Calculated properties

Task: estimate the r2SCAN meta-GGA result for trigonal SnGeSi<sub>2</sub>O<sub>8</sub> (P3) (remark: doubtful: the cell and its end members may not have kept one structure).
Answer: energy of mixing from GeSiO4 and SnSiO4 in the P321 structure -7.601 meV/atom